r²SCAN+rVV10 predicts that ZnEt2 adsorbed on bare WC(0001), ending in W (coverage 1.14 per nm², intact) (remark: at best metastable, as a reacted form is lower in r2SCAN+rVV10) has a total Bader charge summed over the adsorbate atoms, net of nuclear charge of -0.35 e and a ΔWF on adsorption of -0.72 eV. rev-vdW-DF2 gives MoCl4 adsorbed on (112)-oriented, Si-terminated tetragonal MoSi2 after prior adsorption of 7.3 H atoms/nm² (1.24 nm² cell) a q_Bader(ads) of -1.13 e, an adsorption-induced work function shift Δφ of 0.41 eV and a maximum harmonic vibrational wavenumber of the adsorbate of 375 cm-1. r²SCAN+rVV10 gives HNMe2 adsorbed on AlN(10-10), with one OH on each top Al and one H on each top N (coverage 1.08 per nm², intact) (remark: the surface is metastable, as it has a lower form) a total Bader charge summed over the adsorbate atoms, net of nuclear charge of 0.05 e and a VL shift upon adsorption of -0.38 eV. rev-vdW-DF2 predicts that Al(CH3)2 on the Al-terminated (110) surface of Al3Ti precovered with 15.0 F/nm² (1.4 nm² cell) (remark: the surface itself rearranges; the layer has a lower arrangement that the search missed; may include a further rebuilding of the surface) has a q_Bader(ads) of 0.93 e, an adsorption-induced work function shift Δφ of -0.05 eV and a maximum harmonic vibrational wavenumber of the adsorbate of 3013 cm-1. rev-vdW-DF2 gives CH3NHCH2 adsorbed on the Co/Si-terminated CoSi2(110) surface a q_Bader(ads) of -0.68 e, a work function shift on adsorption at 1 adsorbate per 1.21 nm² of -0.82 eV and a maximum harmonic vibrational wavenumber of the adsorbate of 3170 cm-1. rev-vdW-DF2 predicts that the CCH2CH2CHCHCH2CHCH ring adsorbed on Rh(100) has a q_Bader(ads) of -0.32 e, a work function shift on adsorption at 1 adsorbate per 1.16 nm² of -1.05 eV and a maximum harmonic vibrational wavenumber of the adsorbate of 3016 cm-1. rev-vdW-DF2 predicts that Ir(CH3NC(CH3)NCH2)(CO)2 adsorbed on Ir(111) precovered with 6.2 CN per nm² (1.61 nm² cell) (remark: the layer rearranges into a higher form than its reference, and a lower one may exist; the search may have missed a lower arrangement of the layer) has a q_Bader(ads) of 0.61 e, an adsorption-induced work function shift Δφ of -0.48 eV and a maximum harmonic vibrational wavenumber of the adsorbate of 3070 cm-1. rev-vdW-DF2 predicts that ScCp2Cl adsorbed on Al/Sc-terminated Al3Sc(111) precovered with 2.5 (Cp) per nm² (2.03 nm² cell) (remark: an adsorbed state may be short-lived) has a q_Bader(ads) of -0.09 e, an adsorption-induced work function shift Δφ of -0.54 eV and a maximum harmonic vibrational wavenumber of the adsorbate of 3155 cm-1.